First-principles data

crystal & symmetry & system & theory & remark & result \\
\hline
FePd3 & C2/m & Cd substituting for Pd (site 3 of 3), 1 in 24 & TM & doubtful: it includes the strain energy of another functional's geometry & substitution energy -0.14 eV \\
tetragonal Ti$_{2}$TaNbAl$_{11}$Hg & P4/mmm, tetragonal & - & r2SCAN+rVV10 & - & electronic density of states near the Fermi level (within about 0.4 eV) 0.398 states/eV per atom \\
trigonal NaLiCa$_{2}$In$_{2}$F$_{12}$ & P3, trigonal & - & r2SCAN & doubtful & directionally averaged hole effective mass (harmonic mean) 5.806 mₑ \\
Ca2Ni2GaC & Immm & neutral Ga-on-Ca antisite, 24-atom cell & LDA & - & electronic density of states near the Fermi level (within about 0.4 eV) 0.439 states/eV per atom \\